DFT results

Na2TiMoO6 (R3) (-3% biaxial strain in the (0001) plane) was studied in PBEsol, where its strain perpendicular to the (0001) plane equals 2.217 %. Sc$_4$Al$_3$N$_7$ (R$\bar{3}$m, No. 166) ((0001) plane strained biaxially by +1%) was studied in r2SCAN, where its strain perpendicular to the (0001) plane equals -0.339 %. Within PBE, ScGa$_2$AlO$_6$ (R3, No. 146) ((0001) plane strained biaxially by -1.5%) is found to have a strain perpendicular to the (0001) plane of 1.108 %. InGaSe2 (P3m1) (+1.5% biaxial strain in the (0001) plane) was studied in r2SCAN+D3(BJ), where its strain perpendicular to the (0001) plane equals -0.819 %.